DFT results

We ran r²SCAN+U on Mn2 O6 V1 in P4_2/mnm, No. 136 and found that its computed band gap E_g is 0.2 eV.